Simulation summary

| formula | space group | system | method | result |
|---|---|---|---|---|
| MnBa2N3 | P-1 | cell parameters taken from Ca2MnN3 | DFT-r2SCAN | DOS within ~0.4 eV of EF 0.296 states/eV per atom |
| Bi2Ge3O9 | P63/m | -1.2% biaxial strain in the (11-20) plane | HSE06+D3(BJ) | calculated bandgap 4.5 eV |